Computed values

Q: What does rev-vdW-DF2 with spin-orbit coupling give for AbA/CaC/AcA/CbC/BcB-stacked 5-layer WSe2 (registry given bottom first, anions in caps) (remark: not checked against measurements)?
A: The E_C − E_vac,top at 0.56 of the Γ→K path is -4.127 eV, the fraction of the CBM probability density in layer 1 from the bottom is 2 %, the fraction of the CBM probability density in layer 2 from the bottom is 15 %, the fraction of the CBM probability density in layer 3 from the bottom is 48 %, the fraction of the CBM probability density in layer 4 from the bottom is 29 % and the fraction of the CBM probability density in layer 5 from the bottom is 6 %.

Q: What does r2SCAN+rVV10 give for AbA CaC AbA CaC AbA-stacked 5-layer MoS2 (registry given bottom first, anions in caps) (remark: not checked against measurements)?
A: The K-point conduction-band minimum (CBM) measured from the upper-surface vacuum level is -4.442 eV, the fraction of the CBM probability density in layer 1 from the bottom is 0.00 %, the fraction of the CBM probability density in layer 2 from the bottom is 50 %, the fraction of the CBM probability density in layer 3 from the bottom is 0.00 %, the fraction of the CBM probability density in layer 4 from the bottom is 50 % and the fraction of the CBM probability density in layer 5 from the bottom is 0.00 %.

Task: estimate the r2SCAN+rVV10 result for a 5-layer WS2 slab with the stacking sequence AbA-CaC-AcA-CaC-AbA (registry given bottom first, anions in caps) (remark: not checked against measurements).
Answer: E_C − E_vac,top at 0.53 of the Γ→K path -4.140 eV, fraction of the CBM probability density in layer 1 from the bottom 5 %, fraction of the CBM probability density in layer 2 from the bottom 25 %, fraction of the CBM probability density in layer 3 from the bottom 38 %, fraction of the CBM probability density in layer 4 from the bottom 25 % and fraction of the CBM probability density in layer 5 from the bottom 5 %

Task: estimate the rev-vdW-DF2 with spin-orbit coupling result for a 5-layer stack of BN in Ab Bc Ca Ac Ba stacking (sites lettered from the bottom, anions in capitals) (remark: not checked against measurements).
Answer: vacuum-aligned CBM at M (top-side vacuum reference) -1.946 eV, fraction of the CBM probability density in layer 1 from the bottom 2 %, fraction of the CBM probability density in layer 2 from the bottom 13 %, fraction of the CBM probability density in layer 3 from the bottom 41 %, fraction of the CBM probability density in layer 4 from the bottom 36 % and fraction of the CBM probability density in layer 5 from the bottom 8 %